{"formula": "ordered Si0.5Ge0.5", "sg": "Pmmn", "case": "neutral silicon antisite on the germanium site (Si_Ge), supercell of 32 atoms", "xc": "HSE06", "calculated widest gap near the Fermi level [eV]": 0.756, "calculated gap between filled and empty levels [eV]": 0.756, "experiment": "Si0.5Ge0.5 (alloy, amorphous): optical gap = 1.45 eV (film, hydrogenated a-Si,Ge:H, about 50 at.% Ge, glow discharge, Tauc plot)"}
{"formula": "Cu3NiPt2(001) surface", "sg": "I4_1/amd", "case": "film 11.0 angstroms in thickness", "xc": "PBEsol", "surface energy [J/m2]": 2.05}
{"formula": "RhLaMgSi2(100) surface", "sg": "I-4m2", "case": "film 10.3 angstroms in thickness", "xc": "LDA", "remark": "doubtful: it includes the strain energy of another functional's geometry", "surface energy [J/m2]": 1.58}
{"formula": "Al2AgMn", "sg": "P4/mmm", "xc": "OFR2", "magnetic moment [μB/atom]": 0.61}
{"formula": "Na2CsH2F(010) surface", "sg": "Immm", "case": "film 6.9 angstroms in thickness", "xc": "HSE06", "ionization potential [eV]": 4.73}
{"formula": "Hf4NO(001) surface", "sg": "P2_1/c", "case": "film 14.0 angstroms in thickness", "xc": "r2SCAN", "work function [eV]": 3.87}
{"formula": "Ag2CaSe2(11-20) surface", "sg": "P-3m1", "case": "film 4.3 angstroms in thickness", "xc": "LDA", "ionization potential [eV]": 5.10}
{"formula": "InYSe3", "sg": "R3m", "case": "2D form, 1L", "xc": "mTASK", "calculated band gap [eV]": 1.55}
{"formula": "PbSnBeMgAs4", "sg": "I-4", "xc": "PBEsol", "shear modulus (Hill average) [GPa]": 26.58, "Young's modulus (Hill average) [GPa]": 68.81, "elastic constant C11 [GPa]": 75.46, "elastic constant C12 [GPa]": 45.58, "elastic constant C13 [GPa]": 43.32, "elastic constant C33 [GPa]": 87.82}
{"formula": "AlIn2N3", "sg": "P3m1", "case": "carbon on the nitrogen site (C_N) (site 2 of 6), site fraction 1/18", "xc": "LAK", "calculated widest gap near the Fermi level [eV]": 0.943, "calculated gap between filled and empty levels [eV]": 0.000}
{"formula": "Sb2SSe2", "sg": "R3m", "case": "bromine on the sulfur site (Br_S), site fraction 1/7", "xc": "rVV10", "substitution energy [eV]": -0.22}
{"formula": "Hf2ScCaN4", "sg": "Imma", "case": "neutral hafnium vacancy (V_Hf) (site 2 of 2), 32-atom simulation cell, with respect to the elemental phases", "xc": "r2SCAN+SOC", "remark": "doubtful: it includes the strain energy of another functional's geometry", "formation energy [eV]": 6.98}